According to PET-OMat-S (machine-learned potential), SrPbNd4O8 in Amm2, orthorhombic (+3% biaxial strain in the (010) plane) has a volume of 18.0 Å³/atom.